Computed values

| formula | symmetry | system | method | result |
|---|---|---|---|---|
| Ba2 O6 Re1 Zn1 | No. 225 | Pb replacing Ba (PbBa), 1 in 8 | r²SCAN | lattice parameter along the a axis 8.085 angstrom; average of the 12 shortest interatomic distances from the doping site 2.840 angstrom; volume change per atom -0.561 % |
| Fe3 Mn13 | No. 38 | Zn replacing Fe (ZnFe) (next to 2 Fe and 10 Mn), 1 in 6 | r²SCAN | lattice parameter along the a axis 7.781 angstrom; unit cell dimension b 7.735 angstrom; unit-cell edge length c 7.801 angstrom; average of the 12 shortest interatomic distances from the doping site 2.757 angstrom; volume change per atom 11.93 % |
| As2 Au1 Pd1 Sr1 | - | (100)-oriented film, about 9 Å thick (on the ordered crystal's own axes) | GGA-PBEsol | lattice parameter along the a axis 4.461 angstrom; unit cell dimension b 10.23 angstrom; mean nearest-neighbour distance 2.651 angstrom; thickness d from the bottommost to the topmost atom 6.875 angstrom |
| Mo1 Pt4 W1 | No. 59 | - | r²SCAN | lattice parameter along the a axis 2.765 angstrom; unit cell dimension b 3.966 angstrom; unit-cell edge length c 16.62 angstrom; volumetric mass density 19.32 g/cc; mean nearest-neighbour distance 2.732 angstrom; average distance from Pt to its 12 nearest neighbors 2.782 angstrom |